r2SCAN+rVV10 predicts that one He atom on free-standing monolayer 1H-WSe2 with two Se vacancies, one in each face and as close as they can be (remark: r2SCAN+rVV10 missed its lab check on the few such cases measured) has an adsorption energy (in its physisorption well, negative if bound) of -0.021 eV.
r2SCAN+rVV10//rev-vdW-DF2 predicts that gaseous Os3(CO)12 in the saturated vapor over solid Os3(CO)12 (molecular crystal, space group P21/c, Z = 4 in the primitive cell) (remark: the same calculation in rev-vdW-DF2 missed its lab check on differences between like compounds; melting and decomposition are ignored) has a mole fraction (at the temperature where the vapor pressure is 1 Torr) of 1.
DD-PBE0 on r2SCAN geometries predicts that an excess Mo atom in non-crystalline Si<sub>2</sub>N<sub>2</sub>O (total charge +3, E<sub>F</sub> halfway between the band edges, sample mean over cells with the metal at each cell's lowest-energy site) (remark: not checked against measurements; a learned potential made the glass; the guest binds to a flaw of the glass in some cells) has a solution energy (against a free Mo atom) of 0.67 eV.
r2SCAN gives an interstitial W atom (W<sub>i</sub>) in monoclinic hafnium(IV) oxide in P2<sub>1</sub>/c (at the energy minimum of the migration path) (remark: a rival form or path lies close; a doubtful electronic state; not checked against measurements) a relaxation volume (charge +2, Fermi level at the valence band top) of 13.9 Å³ and a relaxation volume (charge +2, Fermi level at the conduction band bottom) of 15.7 Å³.